Task: estimate the r2SCAN on r2SCAN+rVV10 geometries result for intact adsorbed N2O on Ir(111) with one fcc-bound O atom per four top-layer Ir atoms (2×2 periodicity) (adsorbed at an areal density of 0.98/nm²) (remark: at best metastable, as a reacted form is lower).
Answer: work function with the adsorbate 5.44 eV